First-principles data

compound	space group	system	theory	remark	result	observed
pyrite-type platinum dibismuthide	Pa-3, #205	-	the bands' velocities (r2SCAN, with PBEsol's spin-orbit correction)	-	plasma energy in r2SCAN 2.08 eV	-
orthorhombic RhSbO4	Cmmm, #65	temperature: 300	hybrid DFT (HSE06)	-	lattice thermal conductivity along c at 300 K by the Boltzmann equation in HSE06 83.27 W/(m K)	-
cubic ordered In0.75Ga0.25P	P-43m, #215	-	derived from AMSET without the carriers' screening of phonons (r2SCAN's bands fitted to HSE06's, with spin-orbit coupling), and from the phonons' Boltzmann equation (r2SCAN)	-	peak figure of merit with holes at 600 K for the lattice scaled from 300 K 0.112	-
orthorhombic BaTi3Nb4O17	Cmcm, #63	-	r2SCANh	-	volume 12.5 Å³/atom	-
Mn6CoRu	Cmmm	(221) surface	DFT (r2SCAN)	-	work function 4.54 eV	-
cubic calcium telluride	F-43m, #216	-	DFT (r2SCAN)	-	energy of formation -1.64 eV/atom	CaTe (Fm-3m): formation enthalpy = -1.37 eV/atom
manganotapiolite (manganese tantalate)	-	-	hybrid DFT (HSE06)	with a line 88% as strong at 279 cm⁻¹	frequency of the strongest infrared line in HSE06 207 cm⁻¹	-
cubic BaPdGe	P2_13, #198	-	DFT (r2SCAN)	-	bulk modulus 62 GPa	-
trigonal Y3C2	P-3m1, #164	-	rev-vdW-DF2	-	energy of formation -0.38 eV/atom	-
monoclinic Cd2Si2AsP3	C2, #5	-	an optimally tuned hybrid with spin-orbit coupling	-	theoretical band gap 1.96 eV	-
triclinic Bi2Cu5B4O14	P-1, #2	-	r2SCAN+U	the magnetic order is undecided	net moment 0.04 μB/atom	-
Heusler Cu2ZrAl	-	gap: HSE06, wavelength: 365, period: 100, width: 30, height: 150	PBEsol, with independent particles	-	film's refractive index n at 365 nm 3.27; film's extinction coefficient k at 365 nm 2.45	-